Computed values

DFT-HSE06 gives Sb4Te3Se3 in Cm, No. 8 a calculated E_g of 0.3 eV. As measured, Sb2Se1.5Te1.5 (alloy) has an optical gap of 0.09 eV (optical properties).